Calculated properties

the gas-phase dissociative ionization e⁻ + SbH2(NHMe) → SbH(NHMe) + H⁺ + 2 e⁻ | CCSD(T)//ωB97X-D3(BJ) (remark: not checked against measurements) | thermochemical threshold Eth(0 K): 16.31 eV